{"formula": "Sc₆Si₂Bi", "sg": "Immm", "xc": "r2SCAN meta-GGA", "total magnetic moment per atom [μ_B/atom]": 0.00}
{"formula": "BiLi₂SbSe₄", "sg": "P2/m", "xc": "r2SCAN shifted to the HSE06 gap", "refractive index along a* (λ = 589 nm)": 4.01, "c-axis refractive index at 589 nm": 4.73, "refractive index nb at 589 nm": 4.76}
{"formula": "PbSr₂Ge₂", "sg": "Cmmm", "xc": "r2SCAN meta-GGA", "zz component of the Sr electric-field-gradient tensor in its principal axis system [×10²¹ V/m²]": 2.16, "EFG asymmetry (Sr)": 0.78, "Sr quadrupolar coupling constant CQ (absolute value) [MHz]": 16.0, "highest-frequency Sr NQR line [MHz]": 2.52, "zz component of the Pb electric-field-gradient tensor in its principal axis system [×10²¹ V/m²]": -52.1, "EFG asymmetry (Pb)": 0.85}
{"formula": "HfCr₂Li₃S₆", "sg": "C2/m", "xc": "r2SCAN meta-GGA", "cell volume per atom [Å³ per atom]": 16.8}
{"formula": "Ce₂CsTe₆", "sg": "Amm2", "xc": "r2SCAN+rVV10", "zz component of the Cs electric-field-gradient tensor in its principal axis system [×10²¹ V/m²]": -5.87, "EFG asymmetry (Cs)": 0.06, "Cs quadrupolar coupling constant CQ (absolute value) [MHz]": 0.487, "highest-frequency Cs NQR line [MHz]": 0.104}
{"formula": "TiNa₂KCl₆", "sg": "P1", "xc": "r2SCAN+U+rVV10", "formation energy from the elements [eV/atom]": -2.03}
{"formula": "PtPdY", "sg": "Cmcm", "xc": "r2SCAN meta-GGA", "density of states at the Fermi energy [per eV per atom]": 0.29}
{"formula": "BeLuKSe₃", "sg": "Cmcm", "xc": "r2SCAN+rVV10 shifted to the HSE06 gap", "RI at 589 nm (along a)": 2.45, "refractive index nb at 589 nm": 2.29, "c-axis refractive index at 589 nm": 2.43}